Computed values

crystal, symmetry, case, functional, remark, result, observed
tetragonal Ag2CuAsS4 (213), I-4, -, r²SCAN+rVV10, may be polar, specific surface energy 0.51 J m-2, -
mitrofanovite Pt3Te4, -, -, "r²SCAN+D4, for the best-conducting or the mean polarisation", above a zero of ε1 at 0.99 eV that is too damped to count, lowest plasmon energy (best-conducting or mean polarization) 19.24 eV, -
rhombohedral AlTe, R3m, -, r²SCAN+D4, -, shear modulus G 15 GPa; elastic modulus (E) 37 GPa, -
Al2SiTe, I-42d, -, strained cells' stresses (r²SCAN), -, P-wave modulus (AMSET input) 103 GPa, -
orthorhombic KLi2P (011), Pmmn, -, r2SCAN, -, specific surface energy 0.41 J m-2, -
Ta8W, I4/mmm, -, r²SCAN+rVV10, -, incompressibility 217 GPa, -
cubic Y4NiAg (100), F-43m, NSP calculation, r2SCAN, -, specific surface energy 1.18 J m-2, -
tetragonal LiCeF5, I4_1/a, -, HSE06, -, calculated E_gap 4.51 eV, -
HoPt, Pnma, (210) surface, r2SCAN, -, WF 3.45 eV, -
ScZrRhSi2, C2/m, -, r2SCAN, -, E_f -1.08 eV/atom, -
Cu2O, Pn-3m, -, r²SCAN+rVV10, -, shear modulus G 6 GPa; elastic modulus (E) 18 GPa, "shear modulus 10.35 GPa (cuprite), Young's modulus 30.12 GPa (cuprite)"
cubic BaF2 (110), -, -, r2SCAN, -, specific surface energy 0.46 J m-2, "BaF2 (fluorite, Fm-3m): surface energy 0.28 J/m² (controlled cleavage)"
triclinic PdTeCl2, P-1, -, rev-vdW-DF2, -, calculated E_gap 0.87 eV, -
hexagonal La2O3, P-3m1, -, r2SCAN, -, "κ_ph,a (300 K, r2SCAN BTE) 4.07 W/(m·K); BTE-calculated b-direction phonon thermal conductivity κ_ph at room temperature in r2SCAN 4.07 W/(m·K); c-axis lattice thermal conductivity at room temperature from the Boltzmann transport equation with r2SCAN 3.97 W/(m·K); phonon mean free path at 50% cumulative lattice thermal conductivity at room temperature (BTE, r2SCAN) 11.7 nm; mean κ_lat at room temperature with no phonon–isotope scattering (r2SCAN phonon BTE) 4.03 W/(m·K); four-phonon scattering fraction for heat-carrying modes at room temperature from the Boltzmann transport equation with r2SCAN 16.0 %", -
tetragonal TiNbN2, P4/mmm, -, r2SCAN, -, reflectance contrast between polarisations at 555 nm 0 points, -
monoclinic Fe6Ga2Al, C2/m, -, r2SCAN, -, shear modulus G 57 GPa; elastic modulus (E) 152 GPa, -